Simulation summary

We ran DFT (r2SCAN) on N on Si's site at the perfect screw dislocation in Si in Fd-3m, no. 227 (Burgers vector 1/2⟨110⟩, line along ⟨110⟩, core structure: glide set, reconstructed with a double period, one defect per 15.4 Å of line) and found that its N nearest-neighbour distance at the dislocation core (q = 0) is 1.80 Å, its Löwdin atomic charge of N at the dislocation core (defect charge state 0) is -0.88 e, its Hirshfeld moment on the N atom at the dislocation core (q = 0) is 0.02 μB, its distance from the dislocation core center to the most stable site, q = 0 is 1.1 Å and its ΔV/V (Voronoi) of its most favorable site in the clean core (q = 0) is 4.5 %. We ran DFT (r2SCAN) on N on C's site at the Lomer edge dislocation in C in Fd-3m, no. 227 (Burgers vector 1/2⟨110⟩, line along ⟨110⟩, glide plane (001), core structure: 5/7 ring, one defect per 10.1 Å of line) (remark: the crystal between the cell's cores is strongly sheared) and found that its N nearest-neighbour distance at the dislocation core (q = 0) is 1.47 Å, its Löwdin atomic charge of N at the dislocation core (defect charge state 0) is -0.19 e, its Hirshfeld moment on the N atom at the dislocation core (q = 0) is 0.11 μB, its distance from the dislocation core center to the most stable site, q = 0 is 1.9 Å and its ΔV/V (Voronoi) of its most favorable site in the clean core (q = 0) is 14.4 %.